Calculated properties

Calculations on a free-standing (011) film of 8 cation layers cut from monoclinic (P21/c) ZrO2 (with 2 H2O taken up on each face per 38 Å² cell) with r2SCAN+rVV10 (remark: not checked against measurements) yield an energy relative to the bulk monoclinic (P21/c) phase and free H2O at 0 K of 78.0 meV per cation.

Calculations on an O atom (bonded to 2 Si at 1.58 to 1.84 Å with an angle of 115°; 1.8 Å from the defect's centre; 3.0 Å into the amorphous SiO2 from the interface at the Si face (0001) of 4H-SiC) at a Si dangling bond (backed by three O) (charge -1; 4.7 Å into the amorphous SiO2 from the interface at the Si face (0001) of 4H-SiC) in a stack of SiO2 on the polar faces of 4H-SiC with r2SCAN ΔSCF on HSE06 geometries (remark: atoms' shifts narrowly missed their lab check; one small model of the interface) yield a core-level O 1s binding-energy shift (relative to the same atom without the defect) of -2.45 eV.

Calculations on the oxidation of the Si-Si bond in the silicon cluster model SiF3-SiH3 by H2O2 in aqueous solution (3 more waters included explicitly, 1 mol dm⁻³ etchant, oxidation proceeds stepwise) with B3LYP-D4/C-PCM (remark: this method missed its lab check) yield a Gibbs energy rise at 25 °C (between the two points that set ωB97M-V's barrier) of 44.9 kJ/mol.

With DD-RSH-CAM, we obtain for Au on Zr's site in HfZrO4 in P21 (an ordered alloy) an emission width at 300 K (electron capture at charge -1) of 0.84 eV.

Calculations on chlorine substituting for oxygen in amorphous InGaZnO4 (original O-site coordination: Ga, Zn and In at 1.86, 1.97 and 2.21 Å, respectively) with HISS (remark: a learned potential made the glass; not checked against measurements; one site in one model; includes a lasting rearrangement of the glass) yield a transition level below conduction band (+1/-1) of -0.59 eV.

Calculations on SiClF3/NiSi2(111) (Si-terminated) with detailed balance with unit sticking on rev-vdW-DF2 (remark: this method missed its lab check on binding energies) yield a log10 of the desorption rate constant in s⁻¹ (200 °C) of 13.5, a log10 of the desorption rate constant in s⁻¹ (300 °C) of 13.7 and a log10 of the desorption rate constant in s⁻¹ (400 °C) of 13.9.

Calculations on an O atom (bonded to H and C, and to Si of the surface) of intact adsorbed MeOH on amorphous SiO2 after drying, with 1.4 free OH/nm² and exposed, strained Si centers (at a coverage of 0.69/nm²) with r2SCAN on r2SCAN+rVV10 geometries (remark: one small patch, and a learned potential made the glass; the surface is metastable, as it has a lower form) yield a Bader charge of O (ground state) of -1.28 e, a Bader charge of O (with the core hole, counting its charge) of -0.80 e and an adsorbate's gain of Bader electrons with the core hole (which overstates the charge transfer) of 0.15.

Calculations on hexagonal SrGaSn in No. 194 (after r2SCAN structural relaxation) with r2SCAN + SOC + Boltzmann transport with a constant mean free path (remark: the same calculation in r2SCAN missed its lab check; so anisotropic that a polycrystal's value can lie far from the mean) yield an apparent carrier density from the size of the mean Hall coefficient at 295 K of 0.333 ×10²² cm⁻³ and a Hall mobility at 295 K per nm of mean free path of 2.73 cm²/(V s).

With B2GP-PLYP-D3(BJ)//ωB97X-D3(BJ), we obtain for gaseous SnF4(SMe2) (name: (dimethyl sulfide)tetrafluorotin) (remark: not checked against measurements) a vertical ionization energy of 10.89 eV, an adiabatic ionization energy (the cation is in loosely held pieces) of 9.28 eV, a vertical electron affinity of 0.48 eV, an adiabatic electron affinity of 1.75 eV and an anion vertical detachment energy of 3.15 eV.

With optB88-vdW//rev-vdW-DF2, we obtain for SiBr4(a) → SiBr3(a) + Br(a) on the Si-terminated (10-12) face of NbSi2 (remark: the same calculation in rev-vdW-DF2 missed its lab check) an activation barrier from the adsorbed reactant of 0.32 eV and an energy of the transition state relative to the gas-phase reactant of -0.31 eV.

Calculations on Ru migration by the interstitial mechanism in HfN in Fm-3m with PBEsol on r2SCAN geometries (remark: not checked against measurements; sensitive to the numerical settings) yield a migration barrier (in all three dimensions) of 0.32 eV, a solution energy at the highest saddle (against bulk Ru) of 9.84 eV and a migration barrier as a true interstitial, never resting on a host atom's site of 0.32 eV.

With RPBE//rev-vdW-DF2, we obtain for the reaction SiHN(CH3)2* → N(CH3)2* + SiH* on Si-terminated tetragonal MoSi2(112) (remark: the surface itself rearranges; the top lies below the separated reactants or products) an activation barrier from the adsorbed reactant of -0.01 eV.